DFT results

| Formula | Space group | Case | Functional | Result |
|---|---|---|---|---|
| orthorhombic Ir₂Si | Pnma, No. 62 | - | GGA-PBEsol | volume 13 Å3/atom |
| ScWO4 | P2/c | - | r2SCAN+U+rVV10 | calculated bandgap energy 1.3 eV |
| orthorhombic Sr₂La₂O₅(001) surface | Cmce, No. 64 | - | r²SCAN | E_surf 1.0 J m-2 |
| rhombohedral cobalt hexafluorozirconate (CoZrF₆) | R3̄, No. 148 | (011̄2) facet | HSE06, as a correction to r2SCAN+rVV10 | IP_HSE06 8.56 eV; E_vac − E_CBM (HSE06, most stable face) 3.43 eV |
| rhombohedral Y₄GaSe₃ | R3̄m, No. 166 | NSP calculation | r²SCAN | volume 24 Å3/atom |
| hexagonal CaTl₂ | P6₃/mmc, No. 194 | - | r2SCAN+rVV10 | bulk elastic modulus 40 GPa |
| orthorhombic Mn₂VO₅ | Pnma, No. 62 | - | HSE | E_form -2.2 eV atom⁻¹ |
| rhombohedral aluminum telluride (Al₂Te₃) | R3̄m, No. 166 | (0001) facet | r2SCAN+D4 | E_surf 0.1 J m-2 |